Computed values

With r2SCAN+rVV10, we obtain for a single Cu adatom on Cu(111) under 1.5% of biaxial tension a minimum adatom–Cu distance at the TS of the lowest-barrier hop of 2.29 Å, a h_TS of the easiest hop (zero at the clean surface's outermost atom) of 1.78 Å, a Bader charge at the transition state of the lowest-barrier hop of 0.03 e and an absolute value of the Hirshfeld-projected spin moment on the adatom, easiest-hop TS of 0.00 μB.